Calculated properties

FeTi<sub>3</sub> (No. 71)
functional: DFT (PBEsol)
lowest zone-center optical phonon frequency (negative if imaginary): 153.8 cm-1

GaPtRh<sub>2</sub> (No. 123), using the Rh<sub>2</sub>PtSn cell parameters
functional: hybrid DFT (HSE06)
DOS near E<sub>F</sub> (about ±0.2 eV): 0.525 states/eV per atom
⟨v<sub>F</sub>⟩: 5.773 10⁵ m/s

Ag<sub>5</sub>ScSi (No. 123), using the ScPt<sub>5</sub>Si cell parameters
functional: DFT (PBEsol)
DOS near E<sub>F</sub> (about ±0.2 eV): 0.553 states/eV per atom

ordered NaGaSe<sub>0.5</sub>Te<sub>1.5</sub> (No. 5)
functional: DFT (PBEsol)
theoretical lowest direct band-gap energy E<sub>dir</sub>: 1.507 eV

ordered Ta<sub>1.5</sub>Nb<sub>0.5</sub>WRu (No. 25)
functional: vdW-DF-cx
remark: doubtful: it includes the strain energy of another functional's geometry
E<sub>form</sub>: -0.2 eV/atom

Au<sub>2</sub>MoTa (No. 65)
functional: PET-OMAD-S (machine-learned potential)
E<sub>form</sub>: 0.0 eV/atom

Co<sub>2</sub>W (No. 71)
functional: DFT (PBEsol)
remark: without LO-TO splitting
highest-frequency Γ mode without LO–TO splitting: 240 cm-1

ordered Sc<sub>0.5</sub>In<sub>0.25</sub>Al<sub>0.25</sub>N (No. 12), uniaxial [100] strain of -0.8%
functional: DFT (PBEsol)
mean atomic volume: 11 A^3/atom

InZnAuBa (No. 160)
functional: DFT (PBEsol)
E<sub>form</sub>: -0.4 eV/atom

HfPt4Se9Te (P3m1), +2.4% biaxial strain in the (0001) plane
functional: r2SCAN+D3(BJ)
mean atomic volume: 23 A^3/atom

SrAlSi (Cmcm), on the lattice of CaAlSi
functional: DFT (PBEsol)
DOS near E<sub>F</sub> (about ±0.2 eV): 0.513 states/eV per atom
ħω_p (directional average): 4.237 eV
mean ρ<sub>0</sub> × λ over crystal directions: 15.05 10⁻¹⁶ Ω m²

GaAl<sub>2</sub>In<sub>2</sub>N<sub>4</sub>As (No. 44)
functional: DFT (r2SCAN)
calculated density: 5.630 g/cm³
nearest-neighbor distance averaged over all atoms: 2.015 angstrom
lattice parameter a: 3.430 angstrom
cell parameter along the b axis: 17.32 angstrom
unit-cell edge length c: 4.808 angstrom
average of the 4 shortest interatomic distances from the N site: 2.052 angstrom